Crystal  Space group  Method  Result
B19 WIr  Pmma  SevenNet-0 (machine-learned potential)  wavenumber of the lowest-lying optical phonon at the Brillouin zone centre (negative if imaginary) 65.39 cm⁻¹
Zn2MgBeS4  P-42m  r2SCAN+D4  mean electronic dielectric constant ε_∞ 4.886; orientationally averaged refractive index in the long-wavelength limit 2.211; double refraction (n_e − n_o) 0.000